Relaxed structures from a DFT study of Al(EtCp)(CH3)2 adsorbed on Al/Ru-terminated RuAl(110)

They can include metastable forms and reference structures, such as a clean host or a free molecule. Learned potentials proposed many of the starting structures, and made any amorphous part.

A slab (Al57C9H15Ru56), relaxed in rev-vdW-DF2 with the first 56 atoms held:
137
Lattice="14.6617 0 0 -4.8872 12.0953 0 0 0 25" pbc="T T F"
Al 3.665 0 6
Al 10.996 0 6
Ru 1.222 0.864 6
Ru 8.553 0.864 6
Al 6.109 1.728 6
Al 13.44 1.728 6
Ru 3.665 2.592 6
Ru 10.996 2.592 6
Al 1.222 3.456 6
Al 8.553 3.456 6
Ru -1.222 4.32 6
Ru 6.109 4.32 6
Al 3.665 5.184 6
Al 10.996 5.184 6
Ru 1.222 6.048 6
Ru 8.553 6.048 6
Al -1.222 6.912 6
Al 6.109 6.912 6
Ru 3.665 7.776 6
Ru 10.996 7.776 6
Al 1.222 8.639 6
Al 8.553 8.639 6
Ru -1.222 9.503 6
Ru 6.109 9.503 6
Al -3.665 10.367 6
Al 3.665 10.367 6
Ru 1.222 11.231 6
Ru 8.553 11.231 6
Al 0 0 8.116
Al 7.331 0 8.116
Ru 4.887 0.864 8.116
Ru 12.218 0.864 8.116
Al 2.444 1.728 8.116
Al 9.774 1.728 8.116
Ru 0 2.592 8.116
Ru 7.331 2.592 8.116
Al 4.887 3.456 8.116
Al 12.218 3.456 8.116
Ru 2.444 4.32 8.116
Ru 9.774 4.32 8.116
Al 0 5.184 8.116
Al 7.331 5.184 8.116
Ru -2.444 6.048 8.116
Ru 4.887 6.048 8.116
Al 2.444 6.912 8.116
Al 9.774 6.912 8.116
Ru 0 7.776 8.116
Ru 7.331 7.776 8.116
Al -2.444 8.639 8.116
Al 4.887 8.639 8.116
Ru 2.444 9.503 8.116
Ru 9.774 9.503 8.116
Al 0 10.367 8.116
Al 7.331 10.367 8.116
Ru -2.444 11.231 8.116
Ru 4.887 11.231 8.116
Ru 1.216 0.867 10.21
Ru 8.568 0.866 10.199
Al 6.119 1.72 10.196
Al 13.44 1.726 10.207
Ru 3.674 2.584 10.208
Ru 10.999 2.588 10.212
Al 1.235 3.463 10.215
Al 8.562 3.46 10.197
Ru -1.225 4.313 10.216
Ru 6.118 4.313 10.215
Al 10.988 5.175 10.206
Ru 1.224 6.062 10.226
Ru 8.548 6.056 10.211
Al -1.215 6.911 10.211
Al 6.093 6.901 10.208
Ru 3.649 7.781 10.23
Ru 10.993 7.763 10.199
Al 8.562 8.646 10.196
Ru -1.218 9.496 10.207
Ru 6.112 9.501 10.214
Al -3.667 10.364 10.211
Al 3.662 10.36 10.213
Ru 1.23 11.222 10.207
Ru 8.554 11.234 10.213
Al -1.222 12.086 10.193
Al 6.117 12.094 10.206
Al 3.672 5.178 10.279
Al 1.216 8.643 10.301
Al 0.011 0.001 12.348
Al 7.328 0.059 12.291
Ru 4.881 0.855 12.28
Ru 12.224 0.863 12.302
Al 2.441 1.732 12.309
Al 9.785 1.719 12.347
Ru -0.009 2.593 12.305
Ru 7.346 2.607 12.286
Al 4.893 3.444 12.294
Ru 9.758 4.306 12.303
Al 0.03 5.188 12.31
Al 7.336 5.208 12.332
Ru 12.207 6.036 12.277
Al 2.455 6.887 12.306
Al 9.776 6.908 12.343
Ru 7.348 7.796 12.276
Al 4.886 8.6 12.328
Al -2.511 8.674 12.288
Ru 9.746 9.51 12.31
Al 0.009 10.357 12.311
Ru 4.897 11.23 12.278
Ru -2.429 11.252 12.292
Al 12.209 3.454 12.351
Ru 2.443 4.302 12.441
Ru 4.897 6.037 12.447
Ru -0.108 7.763 12.435
Ru 2.489 9.585 12.441
Al 7.317 10.376 12.35
H 3.155 10.506 14.345
H 0.175 2.817 14.398
H -1.227 7.569 14.411
Al 1.534 8.167 14.357
C 3.406 4.222 14.465
C 4.604 5.099 14.464
C 4.163 6.46 14.531
C 2.217 5.027 14.577
C 2.664 6.481 14.791
H 3.474 3.21 14.874
H 5.547 4.752 14.89
H 4.786 7.226 14.998
C -0.361 7.965 14.994
C 2.583 9.769 14.967
H 0.132 5.196 15.125
C 0.618 3.119 15.385
C 1.013 4.588 15.399
H -0.689 8.93 15.407
H 1.463 2.442 15.575
H 3.359 9.346 15.627
H 1.883 10.385 15.551
H -0.254 7.225 15.807
H 2.545 6.685 15.888
H -0.165 2.918 16.13
H 1.239 4.864 16.451

A slab (Al57C9H15Ru56), relaxed in rev-vdW-DF2 with the first 56 atoms held:
137
Lattice="14.6617 0 0 -4.8872 12.0953 0 0 0 25" pbc="T T F"
Al 3.665 0 6
Al 10.996 0 6
Ru 1.222 0.864 6
Ru 8.553 0.864 6
Al 6.109 1.728 6
Al 13.44 1.728 6
Ru 3.665 2.592 6
Ru 10.996 2.592 6
Al 1.222 3.456 6
Al 8.553 3.456 6
Ru -1.222 4.32 6
Ru 6.109 4.32 6
Al 3.665 5.184 6
Al 10.996 5.184 6
Ru 1.222 6.048 6
Ru 8.553 6.048 6
Al -1.222 6.912 6
Al 6.109 6.912 6
Ru 3.665 7.776 6
Ru 10.996 7.776 6
Al 1.222 8.639 6
Al 8.553 8.639 6
Ru -1.222 9.503 6
Ru 6.109 9.503 6
Al -3.665 10.367 6
Al 3.665 10.367 6
Ru 1.222 11.231 6
Ru 8.553 11.231 6
Al 0 0 8.116
Al 7.331 0 8.116
Ru 4.887 0.864 8.116
Ru 12.218 0.864 8.116
Al 2.444 1.728 8.116
Al 9.774 1.728 8.116
Ru 0 2.592 8.116
Ru 7.331 2.592 8.116
Al 4.887 3.456 8.116
Al 12.218 3.456 8.116
Ru 2.444 4.32 8.116
Ru 9.774 4.32 8.116
Al 0 5.184 8.116
Al 7.331 5.184 8.116
Ru -2.444 6.048 8.116
Ru 4.887 6.048 8.116
Al 2.444 6.912 8.116
Al 9.774 6.912 8.116
Ru 0 7.776 8.116
Ru 7.331 7.776 8.116
Al -2.444 8.639 8.116
Al 4.887 8.639 8.116
Ru 2.444 9.503 8.116
Ru 9.774 9.503 8.116
Al 0 10.367 8.116
Al 7.331 10.367 8.116
Ru -2.444 11.231 8.116
Ru 4.887 11.231 8.116
Ru 1.222 0.881 10.23
Ru 8.547 0.872 10.21
Al 6.093 1.716 10.21
Al 13.446 1.726 10.215
Ru 3.649 2.595 10.229
Ru 10.994 2.58 10.201
Al 8.562 3.461 10.197
Ru -1.216 4.308 10.207
Ru 6.114 4.319 10.213
Al 3.663 5.176 10.211
Al 10.998 5.18 10.212
Ru 1.227 6.04 10.206
Ru 8.557 6.047 10.213
Al -1.226 6.898 10.194
Al 6.12 6.912 10.209
Ru 3.682 7.777 10.198
Ru 10.99 7.779 10.211
Al 1.233 8.632 10.196
Al 8.547 8.633 10.194
Ru -1.216 9.49 10.214
Ru 6.111 9.501 10.212
Al -3.651 10.377 10.204
Al 3.674 10.371 10.196
Ru 1.229 11.223 10.214
Ru 8.549 11.225 10.217
Al 6.1 12.088 10.207
Al 1.219 3.461 10.302
Al -1.218 12.086 10.279
Al 7.334 0.025 12.327
Ru 12.205 0.851 12.28
Al 2.462 1.706 12.313
Al 9.776 1.722 12.344
Ru 7.351 2.613 12.276
Al 4.882 3.419 12.316
Al 12.157 3.488 12.293
Ru 9.749 4.325 12.31
Al 0.005 5.168 12.311
Al 7.319 5.2 12.349
Ru 4.897 6.045 12.279
Ru -2.427 6.069 12.297
Al 2.44 6.975 12.285
Ru -0.011 7.766 12.276
Ru 7.352 7.785 12.306
Al -2.461 8.646 12.329
Al 4.903 8.626 12.347
Ru 2.46 9.52 12.285
Ru 9.75 9.498 12.274
Al 0.005 10.357 12.296
Ru 4.866 11.216 12.304
Al -4.858 12.089 12.324
Ru 4.901 0.853 12.447
Ru -0.101 2.576 12.443
Ru 2.491 4.409 12.437
Al 9.789 6.906 12.35
Al 7.315 10.371 12.355
Ru -2.449 11.215 12.437
H 13.475 2.251 14.348
Al 1.554 3.001 14.358
H 3.051 5.39 14.382
C -1.489 11.154 14.46
C -2.623 12.032 14.525
C -0.262 11.988 14.465
C 4.264 1.282 14.576
C 2.748 1.354 14.786
H -1.485 10.15 14.888
H 0.67 11.596 14.881
H 6.207 2.055 15.039
C -0.306 2.555 14.972
C 2.421 4.695 14.993
H -3.557 11.702 14.985
H 4.95 3.284 15.068
C 5.163 2.236 15.348
H 1.642 5.325 15.447
H -0.658 3.428 15.543
H -0.167 1.692 15.644
H 3.124 4.346 15.768
H 2.577 1.541 15.877
C 5.045 2.086 16.872
H 5.236 1.046 17.179
H 4.048 2.368 17.242
H 5.779 2.73 17.377

A slab (Al57C9H15Ru56), relaxed in rev-vdW-DF2 with the first 56 atoms held:
137
Lattice="14.6617 0 0 -4.8872 12.0953 0 0 0 25" pbc="T T F"
Al 3.665 0 6
Al 10.996 0 6
Ru 1.222 0.864 6
Ru 8.553 0.864 6
Al 6.109 1.728 6
Al 13.44 1.728 6
Ru 3.665 2.592 6
Ru 10.996 2.592 6
Al 1.222 3.456 6
Al 8.553 3.456 6
Ru -1.222 4.32 6
Ru 6.109 4.32 6
Al 3.665 5.184 6
Al 10.996 5.184 6
Ru 1.222 6.048 6
Ru 8.553 6.048 6
Al -1.222 6.912 6
Al 6.109 6.912 6
Ru 3.665 7.776 6
Ru 10.996 7.776 6
Al 1.222 8.639 6
Al 8.553 8.639 6
Ru -1.222 9.503 6
Ru 6.109 9.503 6
Al -3.665 10.367 6
Al 3.665 10.367 6
Ru 1.222 11.231 6
Ru 8.553 11.231 6
Al 0 0 8.116
Al 7.331 0 8.116
Ru 4.887 0.864 8.116
Ru 12.218 0.864 8.116
Al 2.444 1.728 8.116
Al 9.774 1.728 8.116
Ru 0 2.592 8.116
Ru 7.331 2.592 8.116
Al 4.887 3.456 8.116
Al 12.218 3.456 8.116
Ru 2.444 4.32 8.116
Ru 9.774 4.32 8.116
Al 0 5.184 8.116
Al 7.331 5.184 8.116
Ru -2.444 6.048 8.116
Ru 4.887 6.048 8.116
Al 2.444 6.912 8.116
Al 9.774 6.912 8.116
Ru 0 7.776 8.116
Ru 7.331 7.776 8.116
Al -2.444 8.639 8.116
Al 4.887 8.639 8.116
Ru 2.444 9.503 8.116
Ru 9.774 9.503 8.116
Al 0 10.367 8.116
Al 7.331 10.367 8.116
Ru -2.444 11.231 8.116
Ru 4.887 11.231 8.116
Al 3.665 0.004 10.193
Ru 1.198 0.86 10.203
Ru 8.547 0.874 10.212
Al 6.108 1.73 10.214
Al 13.45 1.74 10.231
Ru 3.65 2.618 10.202
Ru 10.992 2.581 10.197
Al 8.552 3.469 10.199
Ru -1.218 4.315 10.208
Ru 6.1 4.327 10.226
Al 10.996 5.179 10.208
Ru 1.234 6.025 10.225
Ru 8.561 6.067 10.197
Al -1.214 6.909 10.191
Ru 3.681 7.764 10.241
Ru 11.003 7.775 10.207
Al 1.22 8.631 10.193
Al 8.567 8.65 10.201
Ru -1.224 9.505 10.211
Ru 6.125 9.497 10.199
Al -3.673 10.365 10.207
Al 3.679 10.371 10.19
Ru 1.225 11.227 10.212
Ru 8.544 11.24 10.209
Al 6.095 12.086 10.213
Al 1.21 3.448 10.3
Al 3.668 5.186 10.288
Al 6.101 6.892 10.253
Al 2.461 1.698 12.19
Al 7.335 0.04 12.345
Ru 4.892 0.83 12.294
Ru 12.212 0.862 12.288
Al 9.798 1.703 12.338
Ru 7.382 2.608 12.312
Al 4.905 3.411 12.263
Al 12.185 3.477 12.286
Ru 9.769 4.314 12.294
Al 0.007 5.147 12.294
Al 7.352 5.242 12.279
Ru -2.418 6.067 12.289
Al 2.411 6.938 12.261
Al 9.802 6.897 12.341
Ru -0.033 7.783 12.284
Ru 7.388 7.825 12.298
Al 4.93 8.617 12.292
Al -2.47 8.65 12.348
Ru 2.437 9.544 12.267
Ru 9.765 9.503 12.312
Al -0.006 10.351 12.346
Al 7.314 10.393 12.345
Ru -2.432 11.219 12.287
Ru 4.86 11.194 12.308
Al 9.779 12.077 12.341
Ru -0.04 2.536 12.486
Ru 2.466 4.363 12.601
Ru 4.925 5.987 12.565
H 7.301 3.337 14.33
C 2.602 5.918 14.334
C 3.798 6.833 14.341
H 13.486 2.829 14.368
Al 1.613 2.729 14.455
C 3.112 4.578 14.634
H 3.683 7.892 14.59
C 4.62 4.69 14.665
C 4.97 6.079 14.711
H 1.674 6.258 14.805
H 5.034 2.602 14.972
C -0.288 3.013 15.029
H 5.876 6.504 15.143
H 3.483 1.053 15.287
C 6.894 3.619 15.338
C 5.376 3.58 15.355
H -0.433 4.038 15.405
H 2.723 4.146 15.588
H 7.308 4.612 15.568
C 2.518 1.433 15.657
H 1.849 0.56 15.756
H -0.422 2.28 15.841
H 7.314 2.892 16.047
H 5.029 3.612 16.409
H 2.679 1.834 16.673

A slab (Al57C9H15Ru56), relaxed in rev-vdW-DF2 with the first 56 atoms held:
137
Lattice="14.6617 0 0 -4.8872 12.0953 0 0 0 25" pbc="T T F"
Al 3.665 0 6
Al 10.996 0 6
Ru 1.222 0.864 6
Ru 8.553 0.864 6
Al 6.109 1.728 6
Al 13.44 1.728 6
Ru 3.665 2.592 6
Ru 10.996 2.592 6
Al 1.222 3.456 6
Al 8.553 3.456 6
Ru -1.222 4.32 6
Ru 6.109 4.32 6
Al 3.665 5.184 6
Al 10.996 5.184 6
Ru 1.222 6.048 6
Ru 8.553 6.048 6
Al -1.222 6.912 6
Al 6.109 6.912 6
Ru 3.665 7.776 6
Ru 10.996 7.776 6
Al 1.222 8.639 6
Al 8.553 8.639 6
Ru -1.222 9.503 6
Ru 6.109 9.503 6
Al -3.665 10.367 6
Al 3.665 10.367 6
Ru 1.222 11.231 6
Ru 8.553 11.231 6
Al 0 0 8.116
Al 7.331 0 8.116
Ru 4.887 0.864 8.116
Ru 12.218 0.864 8.116
Al 2.444 1.728 8.116
Al 9.774 1.728 8.116
Ru 0 2.592 8.116
Ru 7.331 2.592 8.116
Al 4.887 3.456 8.116
Al 12.218 3.456 8.116
Ru 2.444 4.32 8.116
Ru 9.774 4.32 8.116
Al 0 5.184 8.116
Al 7.331 5.184 8.116
Ru -2.444 6.048 8.116
Ru 4.887 6.048 8.116
Al 2.444 6.912 8.116
Al 9.774 6.912 8.116
Ru 0 7.776 8.116
Ru 7.331 7.776 8.116
Al -2.444 8.639 8.116
Al 4.887 8.639 8.116
Ru 2.444 9.503 8.116
Ru 9.774 9.503 8.116
Al 0 10.367 8.116
Al 7.331 10.367 8.116
Ru -2.444 11.231 8.116
Ru 4.887 11.231 8.116
Al 3.676 0.004 10.207
Ru 1.227 0.869 10.216
Ru 8.547 0.874 10.217
Al 6.101 1.723 10.198
Al 13.431 1.718 10.198
Ru 3.664 2.592 10.212
Ru 10.993 2.605 10.215
Al 1.228 3.461 10.194
Al 8.542 3.464 10.193
Ru -1.216 4.316 10.21
Ru 6.091 4.321 10.199
Al 3.65 5.182 10.204
Al 10.999 5.197 10.193
Ru 1.211 6.047 10.207
Ru 8.546 6.056 10.207
Al -1.229 6.915 10.211
Al 6.115 6.925 10.211
Ru 3.663 7.775 10.212
Ru 10.986 7.788 10.21
Al 1.219 8.636 10.21
Ru -1.219 9.512 10.203
Ru 6.116 9.511 10.219
Al -3.672 10.365 10.225
Al 3.677 10.382 10.224
Ru 1.229 11.221 10.215
Ru 8.559 11.215 10.218
Al 10.994 0.013 10.28
Al 8.549 8.634 10.303
Ru 4.904 0.874 12.305
Al 9.773 1.734 12.293
Ru 0.024 2.595 12.271
Ru 7.318 2.584 12.283
Al 4.873 3.46 12.348
Al 12.233 3.451 12.327
Ru 2.425 4.312 12.306
Ru 9.782 4.328 12.276
Al 7.334 5.131 12.287
Ru 4.875 6.041 12.268
Ru 12.197 6.026 12.298
Al 2.441 6.894 12.321
Al 9.761 6.929 12.317
Ru 0.008 7.762 12.308
Al -2.401 8.614 12.297
Al 4.907 8.679 12.298
Ru 2.439 9.492 12.307
Al 0.006 10.361 12.346
Al 7.31 10.401 12.269
Ru -2.422 11.243 12.285
Al 2.439 12.078 12.332
Al 9.76 12.092 12.323
Ru 12.254 0.878 12.425
Al 2.459 1.724 12.354
Al -0.017 5.183 12.351
Ru 7.276 7.7 12.449
Ru 9.847 9.518 12.46
Ru 4.871 11.254 12.483
H -3.772 9.787 14.341
C 10.09 0.287 14.43
C 11.369 1.031 14.442
H 6.677 6.679 14.406
Al 8.12 9.146 14.385
C 12.425 0.069 14.537
H 3.06 9.079 14.457
C 5.433 10.969 14.643
H 9.187 0.765 14.823
H 11.425 2.036 14.865
H 4.532 8.179 14.929
C 6.953 10.793 14.855
H 13.387 0.34 14.976
C 7.285 7.415 14.984
C 10 9.531 14.98
C 3.817 8.945 15.27
H 8.083 6.831 15.467
H 10.325 8.651 15.556
C 4.47 10.277 15.613
H 9.917 10.408 15.643
H 6.574 7.783 15.746
H 3.656 10.986 15.838
H 7.099 10.656 15.959
H 3.268 8.539 16.135
H 5.024 10.148 16.564
